crystal	system	method	remark	elastic constant C44 [GPa]	elastic constant C55 [GPa]	elastic constant C66 [GPa]
polar orthorhombic Hf₀.₅Zr₀.₅O₂ (No. 29) with 3.12% of the anions replaced by N and 1.56% of the O sites vacant to balance charge	ε_biax = -2%, (111) film, one Hf₁₆Zr₁₆O₆₁N₂ SQS, monodomain, axes: 1 long, 3 along P (P = 0 in fluorite)	LDA	not checked against measurements	86	97	131